Calculated properties

According to DFT (r2SCAN), AuSbO3 (space group C2/m, monoclinic) has a states at the Fermi level of 0.031 per eV per atom.

At the DFT (r2SCAN) level, Pt7Cu2 (space group P-31m) shows a states at the Fermi level of 0.91 per eV per atom.

According to DFT (r2SCAN), SnRh2BaAs (space group I4mm, tetragonal) has a states at the Fermi level of 0.43 per eV per atom.

According to DFT (r2SCAN), RuMoWV (space group F-43m, cubic) has a states at the Fermi level of 0.81 per eV per atom.

At the r²SCAN+rVV10 level, NaAuSnTe2 (space group P2/c) shows a states at the Fermi level of 0.088 per eV per atom.

According to DFT (r2SCAN), Hf2SnB (space group R-3m) has a states at the Fermi level of 0.24 per eV per atom.

According to DFT (r2SCAN), URhNaSe3 (space group Cmcm, orthorhombic) has a states at the Fermi level of 0.39 per eV per atom.

At the r²SCAN+rVV10 level, MnNiRb2Se4 (space group Fddd, orthorhombic) shows a states at the Fermi level of 0.37 per eV per atom.

At the DFT (r2SCAN) level, Pd4Ca3P4 (space group Immm, orthorhombic) shows a states at the Fermi level of 0.46 per eV per atom.

At the r²SCAN+rVV10 level, BiAuCa2 (space group P4/mmm, tetragonal) shows a states at the Fermi level of 0.37 per eV per atom.

At the DFT (r2SCAN) level, Al2Zn9Sr3 (space group Immm, orthorhombic) shows a states at the Fermi level of 0.38 per eV per atom.

According to DFT (r2SCAN), Al4ZnAg7 (space group C2/m, monoclinic) has a states at the Fermi level of 0.21 per eV per atom.

According to DFT (r2SCAN), ZnRh2Ti (space group P4/mmm, tetragonal) has a states at the Fermi level of 0.12 per eV per atom.

At the DFT (r2SCAN) level, Al3PdY (space group P2_1/m, monoclinic) shows a states at the Fermi level of 0.37 per eV per atom.

According to DFT (r2SCAN), Al4Sr7Si9 (space group Fmm2, orthorhombic) has a states at the Fermi level of 0.32 per eV per atom.

According to DFT (r2SCAN), HfCuSiP (space group P4/nmm) has a states at the Fermi level of 0.14 per eV per atom.

At the DFT (r2SCAN) level, BiIn5 (space group R32, rhombohedral) shows a states at the Fermi level of 0.47 per eV per atom.

According to DFT (r2SCAN), PdSc4Ge3 (space group Pmm2, orthorhombic) has a states at the Fermi level of 0.59 per eV per atom.

At the DFT (r2SCAN) level, PtPdIrRh (space group R3m, rhombohedral) shows a states at the Fermi level of 1.29 per eV per atom.

According to DFT (r2SCAN), Pd4Ba2Si3 (space group Cmce, orthorhombic) has a states at the Fermi level of 0.45 per eV per atom.

According to DFT (r2SCAN), Zn3Pd9La (space group C2/m, monoclinic) has a states at the Fermi level of 0.35 per eV per atom.

At the DFT (r2SCAN) level, GaNiNb (space group P-6m2, hexagonal) shows a states at the Fermi level of 0.51 per eV per atom.

According to r²SCAN+rVV10, La8SnBi4Te3 (space group R-3m) has a states at the Fermi level of 0.33 per eV per atom.

At the DFT (r2SCAN) level, CoMn7 (space group Im-3m, cubic) shows a states at the Fermi level of 0.85 per eV per atom.